Relaxed structures from a DFT study of atomic H adsorbed on Si-terminated TaSi2(10-12) precovered with 7.9 Si per nm²

They can include metastable forms and reference structures, such as a clean host or a free molecule. Learned potentials proposed many of the starting structures, and made any amorphous part.

A slab (HSi72Ta27), relaxed in rev-vdW-DF2 with the first 45 atoms held:
100
Lattice="14.3049 0 0 -4.6427 10.6756 0 0 0 22.5" pbc="T T F"
Si 10.787 1.638 6
Si 6.519 2.264 6.038
Si -0.298 5.197 6
Si 9.74 5.822 6.038
Si 2.923 8.755 6
Si -1.344 9.381 6.038
Si 13.721 0.529 6.488
Si 2.636 4.087 6.488
Si 5.857 7.646 6.488
Ta 8.317 0.564 6.88
Si 4.068 1.101 6.86
Ta 11.538 4.123 6.88
Si 7.289 4.66 6.86
Ta 0.454 7.681 6.88
Si 10.509 8.218 6.86
Ta 0.257 3.004 7.31
Ta 3.478 6.563 7.31
Ta 6.698 10.121 7.31
Ta 1.67 0.107 7.74
Ta 4.891 3.665 7.74
Ta 8.112 7.224 7.74
Si 9.069 3.049 7.759
Si -2.015 6.607 7.759
Si 1.205 10.166 7.759
Si 12.182 1.921 8.132
Si 1.098 5.48 8.132
Si 4.319 9.038 8.132
Si 6.761 2.045 8.581
Si 2.493 2.671 8.62
Si 9.981 5.604 8.581
Si 5.714 6.229 8.62
Si -1.103 9.162 8.581
Si 8.935 9.788 8.62
Si 9.695 0.936 9.069
Si -1.389 4.494 9.069
Si 1.831 8.053 9.069
Si 0.042 1.508 9.442
Si 3.263 5.067 9.442
Si 6.483 8.625 9.442
Ta 4.291 0.971 9.461
Ta 7.512 4.53 9.461
Ta 10.733 8.088 9.461
Ta 10.536 3.411 9.891
Ta -0.548 6.97 9.891
Ta 2.672 10.528 9.891
Ta 11.949 0.503 10.332
Si 5.054 3.446 10.305
Ta 0.858 4.066 10.32
Si 8.285 7.014 10.312
Ta 4.077 7.626 10.32
Si -2.807 10.562 10.307
Si 8.163 2.296 10.712
Si 11.384 5.856 10.698
Si 0.291 9.412 10.706
Si 5.971 6.044 11.134
Si 2.759 2.498 11.155
Si 12.769 3.035 11.192
Si 1.683 6.595 11.185
Si 9.201 9.598 11.176
Si 4.905 10.158 11.188
Si 8.875 4.872 11.634
Si 5.662 1.313 11.656
Si -2.209 8.415 11.665
Ta 3.564 4.993 12.035
Ta 6.783 8.548 12.037
Ta 0.339 1.429 12.059
Si 10.339 1.954 12.167
Si -0.77 5.52 12.159
Si 2.456 9.069 12.157
Ta 3.279 0.28 12.421
Ta 6.48 3.831 12.438
Ta 9.707 7.367 12.479
Ta 11.08 4.48 12.849
Ta 7.87 0.905 12.869
Ta 0.006 8.014 12.864
Si 12.026 0.352 12.989
Si 0.925 3.935 12.96
Si 4.154 7.489 12.957
Si 7.359 6.284 13.236
Si -3.621 9.855 13.247
Si 4.202 2.731 13.251
Si 12.995 2.984 13.729
Si 8.787 3.25 13.686
Si 1.917 6.498 13.716
Si 5.13 10.048 13.726
Si 0.942 10.36 13.696
Si -2.293 6.792 13.762
Si 1.867 1.835 14.302
Si 5.066 5.405 14.302
Si 8.262 8.887 14.331
Si 9.46 5.626 14.563
Si 13.715 0.839 14.716
Si 6.488 2.213 14.7
Si 2.665 4.347 14.685
Si 5.893 7.91 14.719
Si -1.29 9.381 14.701
Si 10.52 8.315 15.107
Si 3.966 0.964 15.193
Si 7.095 4.461 15.211
H 9.731 5.982 15.997

A slab (HSi72Ta27), relaxed in rev-vdW-DF2 with the first 45 atoms held:
100
Lattice="14.3049 0 0 -4.6427 10.6756 0 0 0 22.5" pbc="T T F"
Si 10.787 1.638 6
Si 6.519 2.264 6.038
Si -0.298 5.197 6
Si 9.74 5.822 6.038
Si 2.923 8.755 6
Si -1.344 9.381 6.038
Si 13.721 0.529 6.488
Si 2.636 4.087 6.488
Si 5.857 7.646 6.488
Ta 8.317 0.564 6.88
Si 4.068 1.101 6.86
Ta 11.538 4.123 6.88
Si 7.289 4.66 6.86
Ta 0.454 7.681 6.88
Si 10.509 8.218 6.86
Ta 0.257 3.004 7.31
Ta 3.478 6.563 7.31
Ta 6.698 10.121 7.31
Ta 1.67 0.107 7.74
Ta 4.891 3.665 7.74
Ta 8.112 7.224 7.74
Si 9.069 3.049 7.759
Si -2.015 6.607 7.759
Si 1.205 10.166 7.759
Si 12.182 1.921 8.132
Si 1.098 5.48 8.132
Si 4.319 9.038 8.132
Si 6.761 2.045 8.581
Si 2.493 2.671 8.62
Si 9.981 5.604 8.581
Si 5.714 6.229 8.62
Si -1.103 9.162 8.581
Si 8.935 9.788 8.62
Si 9.695 0.936 9.069
Si -1.389 4.494 9.069
Si 1.831 8.053 9.069
Si 0.042 1.508 9.442
Si 3.263 5.067 9.442
Si 6.483 8.625 9.442
Ta 4.291 0.971 9.461
Ta 7.512 4.53 9.461
Ta 10.733 8.088 9.461
Ta 10.536 3.411 9.891
Ta -0.548 6.97 9.891
Ta 2.672 10.528 9.891
Ta 11.943 0.508 10.325
Si 5.055 3.462 10.316
Ta 0.867 4.067 10.327
Si 8.274 7.008 10.306
Ta 4.077 7.624 10.338
Si -2.802 10.567 10.307
Si 8.16 2.299 10.706
Si 11.386 5.855 10.703
Si 0.297 9.405 10.707
Si 9.198 9.604 11.137
Si 2.771 2.488 11.173
Si 12.771 3.044 11.184
Si 5.977 6.043 11.168
Si 1.674 6.618 11.195
Si 4.906 10.152 11.192
Si 5.669 1.347 11.636
Si 8.884 4.876 11.652
Si -2.206 8.421 11.654
Ta 0.345 1.443 12.034
Ta 3.531 4.986 12.025
Ta 6.797 8.553 12.046
Si 10.323 1.958 12.148
Si 2.461 9.075 12.136
Si -0.753 5.534 12.165
Ta 3.281 0.247 12.439
Ta 6.495 3.825 12.45
Ta 9.712 7.387 12.443
Ta 7.873 0.903 12.863
Ta 11.104 4.473 12.855
Ta -0.007 8.073 12.922
Si 12.008 0.374 12.969
Si 0.943 3.934 12.963
Si 4.141 7.447 12.997
Si 7.426 6.286 13.248
Si -3.694 9.856 13.227
Si 4.219 2.722 13.293
Si 13.011 2.947 13.711
Si 8.85 3.282 13.682
Si 1.904 6.498 13.723
Si -2.287 6.807 13.71
Si 5.148 10.051 13.724
Si 0.948 10.486 13.698
Si 1.865 1.8 14.271
Si 5.018 5.283 14.28
Si 8.32 8.961 14.297
H 0.775 8.991 14.475
Si 13.745 0.785 14.694
Si 2.649 4.358 14.722
Si 9.772 5.753 14.738
Si 5.872 7.9 14.702
Si -1.695 9.344 14.678
Si 6.914 2.333 14.853
Si 3.883 0.871 15.216
Si 7.233 4.684 15.194
Si 10.375 8.018 15.219

A slab (HSi72Ta27), relaxed in rev-vdW-DF2 with the first 45 atoms held:
100
Lattice="14.3049 0 0 -4.6427 10.6756 0 0 0 22.5" pbc="T T F"
Si 10.787 1.638 6
Si 6.519 2.264 6.038
Si -0.298 5.197 6
Si 9.74 5.822 6.038
Si 2.923 8.755 6
Si -1.344 9.381 6.038
Si 13.721 0.529 6.488
Si 2.636 4.087 6.488
Si 5.857 7.646 6.488
Ta 8.317 0.564 6.88
Si 4.068 1.101 6.86
Ta 11.538 4.123 6.88
Si 7.289 4.66 6.86
Ta 0.454 7.681 6.88
Si 10.509 8.218 6.86
Ta 0.257 3.004 7.31
Ta 3.478 6.563 7.31
Ta 6.698 10.121 7.31
Ta 1.67 0.107 7.74
Ta 4.891 3.665 7.74
Ta 8.112 7.224 7.74
Si 9.069 3.049 7.759
Si -2.015 6.607 7.759
Si 1.205 10.166 7.759
Si 12.182 1.921 8.132
Si 1.098 5.48 8.132
Si 4.319 9.038 8.132
Si 6.761 2.045 8.581
Si 2.493 2.671 8.62
Si 9.981 5.604 8.581
Si 5.714 6.229 8.62
Si -1.103 9.162 8.581
Si 8.935 9.788 8.62
Si 9.695 0.936 9.069
Si -1.389 4.494 9.069
Si 1.831 8.053 9.069
Si 0.042 1.508 9.442
Si 3.263 5.067 9.442
Si 6.483 8.625 9.442
Ta 4.291 0.971 9.461
Ta 7.512 4.53 9.461
Ta 10.733 8.088 9.461
Ta 10.536 3.411 9.891
Ta -0.548 6.97 9.891
Ta 2.672 10.528 9.891
Ta 11.942 0.499 10.314
Si 5.055 3.45 10.3
Ta 0.859 4.067 10.334
Si 8.277 7.01 10.307
Ta 4.083 7.617 10.323
Si -2.81 10.572 10.323
Si 8.173 2.299 10.693
Si 11.385 5.86 10.707
Si 0.29 9.422 10.711
Si 2.751 2.487 11.155
Si 12.772 3.032 11.198
Si 5.984 6.04 11.161
Si 1.681 6.6 11.188
Si 9.208 9.616 11.187
Si 4.893 10.158 11.184
Si 5.673 1.296 11.627
Si 8.902 4.874 11.658
Si -2.216 8.451 11.686
Ta 3.569 4.988 12.036
Ta 6.743 8.521 12.025
Ta 0.334 1.43 12.07
Si 10.331 1.97 12.158
Si -0.767 5.519 12.164
Si 2.461 9.07 12.151
Ta 6.532 3.816 12.402
Ta 9.707 7.384 12.429
Ta 3.264 0.293 12.476
Ta 7.876 0.931 12.844
Si 11.933 0.309 12.94
Ta 11.118 4.469 12.87
Ta 0.009 8.036 12.865
Si 0.933 3.93 12.982
Si 4.158 7.466 12.964
Si 4.302 2.724 13.174
Si 7.456 6.251 13.26
Si -3.672 9.872 13.344
Si 13.013 2.917 13.73
Si 8.824 3.262 13.706
Si 1.888 6.484 13.716
Si -2.265 6.848 13.712
Si 5.105 10.055 13.719
Si 0.989 10.408 13.697
Si 8.21 8.851 14.235
Si 2.047 1.986 14.319
Si 5.086 5.33 14.274
Si 13.548 0.692 14.621
Si 6.476 2.205 14.688
Si 2.717 4.402 14.697
Si 5.839 7.902 14.716
Si 9.93 5.843 14.757
Si -1.04 9.486 14.83
Si 4.206 1.13 15.244
Si 7.18 4.48 15.174
Si 10.338 8.177 15.192
H 1.232 1.671 15.554

A slab (HSi72Ta27), relaxed in rev-vdW-DF2 with the first 45 atoms held:
100
Lattice="14.3049 0 0 -4.6427 10.6756 0 0 0 22.5" pbc="T T F"
Si 10.787 1.638 6
Si 6.519 2.264 6.038
Si -0.298 5.197 6
Si 9.74 5.822 6.038
Si 2.923 8.755 6
Si -1.344 9.381 6.038
Si 13.721 0.529 6.488
Si 2.636 4.087 6.488
Si 5.857 7.646 6.488
Ta 8.317 0.564 6.88
Si 4.068 1.101 6.86
Ta 11.538 4.123 6.88
Si 7.289 4.66 6.86
Ta 0.454 7.681 6.88
Si 10.509 8.218 6.86
Ta 0.257 3.004 7.31
Ta 3.478 6.563 7.31
Ta 6.698 10.121 7.31
Ta 1.67 0.107 7.74
Ta 4.891 3.665 7.74
Ta 8.112 7.224 7.74
Si 9.069 3.049 7.759
Si -2.015 6.607 7.759
Si 1.205 10.166 7.759
Si 12.182 1.921 8.132
Si 1.098 5.48 8.132
Si 4.319 9.038 8.132
Si 6.761 2.045 8.581
Si 2.493 2.671 8.62
Si 9.981 5.604 8.581
Si 5.714 6.229 8.62
Si -1.103 9.162 8.581
Si 8.935 9.788 8.62
Si 9.695 0.936 9.069
Si -1.389 4.494 9.069
Si 1.831 8.053 9.069
Si 0.042 1.508 9.442
Si 3.263 5.067 9.442
Si 6.483 8.625 9.442
Ta 4.291 0.971 9.461
Ta 7.512 4.53 9.461
Ta 10.733 8.088 9.461
Ta 10.536 3.411 9.891
Ta -0.548 6.97 9.891
Ta 2.672 10.528 9.891
Ta 11.946 0.509 10.316
Si 5.056 3.456 10.313
Ta 0.862 4.062 10.32
Si 8.277 7.008 10.311
Si -2.797 10.569 10.296
Ta 4.078 7.616 10.359
Si 8.164 2.291 10.701
Si 11.383 5.859 10.702
Si 0.29 9.417 10.705
Si 9.217 9.619 11.146
Si 2.765 2.484 11.155
Si 12.768 3.05 11.18
Si 5.98 6.056 11.184
Si 1.662 6.608 11.204
Si 4.916 10.109 11.184
Si 8.892 4.863 11.64
Si 5.657 1.31 11.664
Si -2.201 8.423 11.651
Ta 0.346 1.438 12.018
Ta 3.522 4.968 12.024
Ta 6.867 8.58 12.118
Si 10.319 1.966 12.153
Si -0.765 5.509 12.151
Si 2.435 9.115 12.155
Ta 3.264 0.267 12.425
Ta 6.497 3.821 12.448
Ta 9.72 7.392 12.433
Si 12.073 0.446 12.926
Ta 7.877 0.914 12.861
Si 0.95 3.905 12.946
Ta 11.094 4.471 12.859
Ta -0.013 8.035 12.867
Si 3.871 7.397 13.054
Si -3.626 9.833 13.23
Si 4.231 2.695 13.26
Si 7.462 6.248 13.285
Si 5.223 10.186 13.639
Si -1.29 2.997 13.723
Si 8.819 3.267 13.71
Si -2.273 6.821 13.699
Si 0.929 10.383 13.729
Si 1.767 6.39 13.797
Si 5.024 5.244 14.245
Si 1.82 1.803 14.282
Si 8.507 9.082 14.308
Si 5.751 7.753 14.402
Si 13.775 0.854 14.691
Si 2.662 4.312 14.742
Si 9.764 5.794 14.709
Si -1.367 9.375 14.725
Si 6.727 2.265 14.799
Si 3.94 0.998 15.18
Si 7.206 4.602 15.203
Si 10.46 8.022 15.233
H 5.766 8.016 15.871

A slab (Si72Ta27), relaxed in rev-vdW-DF2 with the first 45 atoms held:
99
Lattice="14.3049 0 0 -4.6427 10.6756 0 0 0 22.5" pbc="T T F"
Si 10.787 1.638 6
Si 6.519 2.264 6.038
Si -0.298 5.197 6
Si 9.74 5.822 6.038
Si 2.923 8.755 6
Si -1.344 9.381 6.038
Si 13.721 0.529 6.488
Si 2.636 4.087 6.488
Si 5.857 7.646 6.488
Ta 8.317 0.564 6.88
Si 4.068 1.101 6.86
Ta 11.538 4.123 6.88
Si 7.289 4.66 6.86
Ta 0.454 7.681 6.88
Si 10.509 8.218 6.86
Ta 0.257 3.004 7.31
Ta 3.478 6.563 7.31
Ta 6.698 10.121 7.31
Ta 1.67 0.107 7.74
Ta 4.891 3.665 7.74
Ta 8.112 7.224 7.74
Si 9.069 3.049 7.759
Si -2.015 6.607 7.759
Si 1.205 10.166 7.759
Si 12.182 1.921 8.132
Si 1.098 5.48 8.132
Si 4.319 9.038 8.132
Si 6.761 2.045 8.581
Si 2.493 2.671 8.62
Si 9.981 5.604 8.581
Si 5.714 6.229 8.62
Si -1.103 9.162 8.581
Si 8.935 9.788 8.62
Si 9.695 0.936 9.069
Si -1.389 4.494 9.069
Si 1.831 8.053 9.069
Si 0.042 1.508 9.442
Si 3.263 5.067 9.442
Si 6.483 8.625 9.442
Ta 4.291 0.971 9.461
Ta 7.512 4.53 9.461
Ta 10.733 8.088 9.461
Ta 10.536 3.411 9.891
Ta -0.548 6.97 9.891
Ta 2.672 10.528 9.891
Ta 11.946 0.504 10.324
Si 5.058 3.451 10.307
Ta 0.862 4.062 10.325
Si 8.278 7.01 10.304
Ta 4.082 7.621 10.324
Si -2.805 10.569 10.305
Si 8.16 2.299 10.705
Si 11.382 5.857 10.704
Si 0.297 9.416 10.705
Si 2.766 2.493 11.167
Si 12.767 3.042 11.191
Si 5.984 6.05 11.164
Si 1.682 6.6 11.192
Si 9.206 9.609 11.164
Si 4.905 10.157 11.189
Si 5.66 1.316 11.663
Si 8.882 4.875 11.656
Si -2.202 8.431 11.658
Ta 0.341 1.431 12.04
Ta 3.562 4.989 12.041
Ta 6.785 8.549 12.041
Si 10.324 1.957 12.156
Si -0.759 5.516 12.159
Si 2.46 9.074 12.159
Ta 3.266 0.268 12.43
Ta 6.49 3.829 12.435
Ta 9.71 7.386 12.431
Ta 7.878 0.909 12.861
Ta 11.097 4.472 12.861
Ta 0.012 8.03 12.864
Si 12.016 0.363 12.966
Si 0.931 3.918 12.969
Si 4.149 7.477 12.968
Si 4.224 2.717 13.274
Si 7.442 6.276 13.263
Si -3.64 9.832 13.265
Si 12.998 2.945 13.722
Si 8.823 3.275 13.696
Si 1.912 6.498 13.723
Si -2.271 6.83 13.701
Si 5.132 10.049 13.718
Si 0.95 10.39 13.704
Si 1.831 1.792 14.274
Si 5.062 5.355 14.282
Si 8.286 8.918 14.282
Si 13.724 0.793 14.699
Si 2.641 4.352 14.7
Si 9.862 5.838 14.747
Si 5.867 7.904 14.697
Si -1.217 9.401 14.748
Si 6.719 2.294 14.768
Si 3.959 1.037 15.188
Si 7.206 4.608 15.196
Si 10.416 8.142 15.193
